Task: estimate the r²SCAN result for rhodium boride (Rh3B) (Cmcm).
Answer: interband ε_2 averaged over 800–2500 nm 67